Calculated properties

r²SCAN predicts that Mg5Zn2O7 (C2/m) has a volume of 9.4 Å³/atom.